Simulation summary

Task: estimate the r2SCAN+D3(BJ)-ATM result for an Ag-on-Rh substitution in RhIr₅ (Amm2) (substitution level 1/6).
Answer: density of states within about 0.4 eV of the Fermi level 1.195 states/eV per atom

Q: What does DFT-PBEsol give for a B-on-P substitution (3-fold site) in Cu₄Ba₃P₄ (P-3m1) (substitution level 1/12)?
A: The substitution energy is 3.75 eV.

Task: estimate the DFT-r2SCAN result for a neutral Ga antisite on the P site in CuPt-ordered Ga₂PAs (28-atom supercell, elemental reference states).
Answer: defect formation energy 2.67 eV

Q: What does DFT-r2SCAN give for a neutral O interstitial in Al8NP7 (P-4m2) (64-atom cell)?
A: The largest shift of a host atom is 0.534 Å.

Q: What does DFT-HSE06 give for Li6UO6 (R-3m)?
A: The calculated band gap is 4.15 eV.

Q: What does DFT-r2SCAN give for an isolated sheet of HfSbSe₄ (C2/m) (2 monolayers)?
A: The density of states within about 0.2 eV of the Fermi level is 0.321 states/eV per atom.

Task: estimate the DFT-r2SCAN result for a neutral vacancy on the Si sublattice (next to 2 Si, 4 Ta and 2 V) in VTa₂TiSi₈ (C2) (36-atom supercell).
Answer: mean outward shift of the defect site's first shell of neighbours -0.083 Å and largest shift of a host atom 0.476 Å

Task: estimate the r2SCAN+SOC result for SnHf₄Ge (P4/mcc).
Answer: density of states within about 0.4 eV of the Fermi level 0.433 states/eV per atom

Q: What does HSE12 give for the (10-10) surface of CsIBr2 (R-3m) (14.8 Å film)?
A: The electron affinity is 3.53 eV.

Task: estimate the DFT-PBEsol result for a neutral vacancy on the Cu sublattice (site 2 of 2) in GaCu₆Au (P-6m2) (24-atom supercell).
Answer: density of states within about 0.4 eV of the Fermi level 0.287 states/eV per atom

Q: What does r2SCAN+SOC give for AlPt₂Ti (110) (P4/mmm) (6.0 Å thick film) (remark: doubtful)?
A: The density of states within about 0.2 eV of the Fermi level is 0.791 states/eV per atom.

Task: estimate the DFT-PBEsol result for Al5InP2As3Sb (Pmm2) (remark: doubtful).
Answer: mean electronic relative permittivity 10.23 and long-wavelength refractive index (mean over directions) 3.199

Q: What does DFT-r2SCAN give for the (11-20) surface of MgLaSc2Pd4 (R-3m) (11.4 Å film)?
A: The work function is 3.57 eV.

Task: estimate the r2SCAN+SOC result for LaCa₅N₄ (010) (C2/m) (3.6 Å thick film).
Answer: work function 2.22 eV

Q: What does DFT-HSE06 give for In₄CuLiAs₂S₄ (Pmn2₁)?
A: The calculated band gap is 1.04 eV.

Q: What does DFT-HSE06 give for Ca₅SrS₆ (010) (C2/m) (6.0 Å thick film)?
A: The surface energy is 1.07 J/m².